HfTiVTe6 (space group P3m1), +1.6% biaxial strain in the (0001) plane, other dimensions held | rev-vdW-DF2 | net spin moment 0.14 Bohr magnetons per atom
ordered AlP0.75Sb0.25 (space group P-4m2, tetragonal), in the Al4As3Sb lattice | PBEsol (remark: doubtful) | m_e* 0.25 m_0
RhAu5 (space group C2/m, monoclinic) | N12 | mean atomic volume 16.7 Å3/atom
Nb5WCo4 (space group P4/mmm), +1.5% uniaxial strain along [001], other dimensions held | r2SCAN | N(E) within ~0.2 eV of E_F 1.112 states/eV per atom | strain energy per atom 3.657 meV atom⁻¹ | uniaxial stress (tension positive) 4.952 GPa
ordered BaZnSe1.5S0.5 (space group P1, triclinic) | PBEsol+D3(BJ) | computed band-gap energy 1.84 eV
Ta3W2Ni (space group Cmmm, orthorhombic) | MACE-MPA-0 (machine-learned potential) | enthalpy of formation -0.09 eV atom⁻¹
ordered Hg0.6Zn0.4S (space group R3m, rhombohedral) | LDA (remark: doubtful: it includes the strain energy of another functional's geometry) | enthalpy of formation -0.52 eV atom⁻¹
UFe2P2 (space group P4/nmm, tetragonal) | PBEsol | lowest optical-branch frequency at the BZ center (negative for an imaginary mode) 72.55 cm^-1
InAl3BP5 (space group Cm) | GW (G₀W₀@HSE06) | computed E_g^dir 2.127 eV
InSeI (space group P3m1, trigonal), in the InSeBr lattice | TASK | m_e* 0.41 m_0
Sr4In2Zn6Sn3Ge5 (space group Fmm2) | r2SCAN | enthalpy of formation -0.37 eV atom⁻¹
YInAl2N4 (space group C2/m) | PBEsol | mean atomic volume 10.8 Å3/atom
NiSi2P3 (space group Imm2, orthorhombic), uniaxially strained by +3% along [001], zero transverse strain | vdW-DF-C09 | computed band-gap energy 0.00 eV
Sn6GeSi3 (space group R3m), +1.5% biaxial strain in the (0001) plane | r2SCAN | lattice parameter a 4.404 angstrom | unit cell dimension c 53.19 angstrom | ρ 4.847 g/cm³ | average distance from each atom to its closest neighbor 2.622 angstrom | minimum first-shell distance around Si 2.409 angstrom | longest Si–X distance (X = first-shell neighbor) 2.670 angstrom
Bi3NbO7 (space group C2221, orthorhombic), +2.4% equibiaxial strain in (010), other strain components zero | CHGNet 0.3.0+D3(BJ) (machine-learned potential) | strain energy per atom 11.96 meV atom⁻¹ | average in-plane normal stress (+ tensile, − compressive) 4.929 GPa
B4NP2As (space group P3m1, trigonal), at 7.5 GPa | r2SCAN | lattice parameter a 3.071 angstrom | unit cell dimension c 10.16 angstrom | ρ 3.884 g/cm³ | average distance from each atom to its closest neighbor 1.815 angstrom
Hf2Se3 (space group C2/m, monoclinic) | r2SCAN | N(E) within ~0.2 eV of E_F 0.429 states/eV per atom | shear modulus (VRH average) 45.11 GPa | E_VRH 112.8 GPa | Poisson's ratio ν_H in the Hill approximation 0.251 | polycrystalline longitudinal elastic wave velocity v_l 3.936 km/s | polycrystalline shear wave velocity 2.270 km/s
RuNi2Cu3 (space group Pm, monoclinic) | MACE-MPA-0 (machine-learned potential) | lowest optical-branch frequency at the BZ center (negative for an imaginary mode) 97.89 cm^-1
Nb3Ru4In (space group R-3m), +0.75% biaxial strain in the (0001) plane | MACE-MPA-0 (machine-learned potential) | strain energy per atom 1.781 meV atom⁻¹ | average in-plane normal stress (+ tensile, − compressive) 2.323 GPa
Ti8C2N3 (space group C2/m, monoclinic), at 12 GPa | r2SCAN | mean atomic volume 11.2 Å3/atom
FeRhPdGa (space group F-43m, cubic) | r2SCAN | net spin moment 0.91 Bohr magnetons per atom
Lu2W2C3 (space group C2/m, monoclinic) | PBEsol | computed band-gap energy 0.00 eV
Ba2SnBi5 (space group I4mm) | HISS | mean atomic volume 34.1 Å3/atom
Hf4NbMoSe6Te6 (space group P1) | r2SCAN+rVV10 | N(E) within ~0.4 eV of E_F 0.320 states/eV per atom | spin polarization near the Fermi level 5.55 % | maximum site-projected spin moment 1.045 μ_B